Computed values

Compound  Space group  Theory  Net magnetic moment [μB per atom]
MoNOF7  P-1  r2SCAN+rVV10  0.0